Calculated properties

PBE0 with 35% exact exchange run on SrO3 [Aea2, No. 41], share: 35 finished: PBE0 band gap with 35% exact exchange = 6.45 eV